DFT results

Cs3Tl4Fe2F11 in I4/mmm by r2SCAN+U => enthalpy of formation -2.39 eV per atom